| Crystal | Symmetry | Case | measured | Functional | Remark | Result |
|---|---|---|---|---|---|---|
| Sn5C4Ge | R3m | - | - | GGA-PBEsol | doubtful: the cells may differ in a second way, such as a distortion that only some of them made, so their differences needn't come from the stated change | lattice parameter along the a axis 3.523 angstrom; lattice parameter c 50.56 angstrom |
| NbZr3O8 | R-3m | at 2.5 GPa | - | GGA-PBEsol | - | lattice parameter along the a axis 3.554 angstrom; lattice parameter c 34.74 angstrom; density ρ 6.483 g/cm³; average nearest-neighbor distance 2.160 angstrom; min. Zr–1NN distance 2.180 angstrom; distance from zirconium to the furthest atom in its first coordination sphere 2.206 angstrom |
| ZrPtS4 | C2/m | -0.75% biaxial strain in the (100) plane | - | PBE+D3(BJ) | - | lattice parameter along the a axis 12.60 angstrom; b lattice parameter 3.562 angstrom; lattice parameter c 5.809 angstrom; density ρ 5.768 g/cm³; average nearest-neighbor distance 2.445 angstrom; min. S–1NN distance 2.421 angstrom |
| rhombohedral Ag4 Na1 Sb2 | R-3m | uniaxially strained by -1.5% along [1-100] | - | GGA-PBEsol | - | lattice parameter along the a axis 4.594 angstrom; lattice parameter c 24.83 angstrom; density ρ 7.571 g/cm³; average nearest-neighbor distance 2.842 angstrom; min. Ag–1NN distance 2.750 angstrom; distance from silver to the furthest atom in its first coordination sphere 3.525 angstrom |
| monoclinic Fe1 S1 Te1 | P21/c | uniaxially strained by +1% along [010] | - | GGA-PBE | - | lattice parameter along the a axis 5.884 angstrom; b lattice parameter 5.986 angstrom; lattice parameter c 5.959 angstrom; density ρ 6.846 g/cm³; average nearest-neighbor distance 2.391 angstrom; min. Te–1NN distance 2.468 angstrom |
| tetragonal C1 Si3 | P-4m2 | - | - | r²SCAN | - | lattice parameter along the a axis 3.427 angstrom; lattice parameter c 5.001 angstrom; density ρ 2.722 g/cm³; average nearest-neighbor distance 2.061 angstrom; min. Si–1NN distance 1.992 angstrom; distance from silicon to the furthest atom in its first coordination sphere 2.267 angstrom |
| FeNiB2 | Amm2 | -2.4% biaxial strain in the (001) plane | - | GGA-PBE | - | lattice parameter along the a axis 2.923 angstrom; b lattice parameter 2.844 angstrom; lattice parameter c 7.496 angstrom; density ρ 7.257 g/cm³; average nearest-neighbor distance 1.958 angstrom; min. Fe–1NN distance 2.107 angstrom |
| rhombohedral Hf3 N5 Zr2 | R-3m | uniaxially strained by -1.5% along [010] | - | GGA-PBE | - | lattice parameter along the a axis 3.219 angstrom; lattice parameter c 39.70 angstrom; density ρ 11.12 g/cm³; average nearest-neighbor distance 2.257 angstrom; min. Hf–1NN distance 2.238 angstrom; distance from hafnium to the furthest atom in its first coordination sphere 2.279 angstrom |
| alpha-Si3N4 | - | biaxially strained by -3% in the (0001) plane | unstrained Si3N4 (α, P31c): a = 7.75, c = 5.62 Å, density 3.2 g/cm³ (ceramic, hot pressed) | GGA-PBE | - | lattice parameter along the a axis 7.579 angstrom; lattice parameter c 5.762 angstrom; density ρ 3.251 g/cm³; average nearest-neighbor distance 1.717 angstrom; min. N–1NN distance 1.706 angstrom; distance from nitrogen to the furthest atom in its first coordination sphere 1.747 angstrom |
| trigonal Cd2 S1 Se1 | P3m1 | - | - | r²SCAN | - | lattice parameter along the a axis 4.254 angstrom; lattice parameter c 13.86 angstrom; density ρ 5.134 g/cm³; average nearest-neighbor distance 2.585 angstrom |
| rhombohedral K1 Li1 O6 Ta2 | R3 | at 3 GPa | - | GGA-PBE | - | lattice parameter along the a axis 5.530 angstrom; lattice parameter c 13.91 angstrom; density ρ 6.814 g/cm³; average nearest-neighbor distance 2.011 angstrom; min. O–1NN distance 1.915 angstrom; volume change -4.133 % |
| monoclinic N5 Nb3 Ta2 | C2/m | at 8 GPa | - | r²SCAN | - | lattice parameter along the a axis 10.27 angstrom; b lattice parameter 3.062 angstrom; lattice parameter c 7.798 angstrom; density ρ 11.23 g/cm³; average nearest-neighbor distance 2.144 angstrom; min. N–1NN distance 2.111 angstrom |
| rhombohedral Bi1 K1 O2 | R-3m | at 5 GPa | - | GGA-PBE | - | lattice parameter along the a axis 3.562 angstrom; lattice parameter c 18.45 angstrom; density ρ 6.883 g/cm³; average nearest-neighbor distance 2.501 angstrom; min. O–1NN distance 2.428 angstrom; distance from oxygen to the furthest atom in its first coordination sphere 2.428 angstrom |
| NbV3O8 | Cmmm | - | - | GGA-PBEsol | - | lattice parameter along the a axis 6.490 angstrom; b lattice parameter 6.522 angstrom; lattice parameter c 5.766 angstrom; density ρ 5.086 g/cm³; average nearest-neighbor distance 1.931 angstrom |
| rhombohedral Mo2 Ni9 Ti1 | R3m | uniaxially strained by +1% along [0001] | - | GGA-PBEsol | - | lattice parameter along the a axis 5.004 angstrom; lattice parameter c 19.06 angstrom; density ρ 9.257 g/cm³; average nearest-neighbor distance 2.483 angstrom; min. Ni–1NN distance 2.452 angstrom; distance from nickel to the furthest atom in its first coordination sphere 2.655 angstrom |
| monoclinic Br2 Cl3 F3 | Cm | uniaxially strained by -3.6% along [010] | - | PBE+D3(BJ) | - | lattice parameter along the a axis 8.574 angstrom; b lattice parameter 6.066 angstrom; lattice parameter c 6.565 angstrom; density ρ 3.149 g/cm³; average nearest-neighbor distance 2.053 angstrom; min. Br–1NN distance 1.916 angstrom |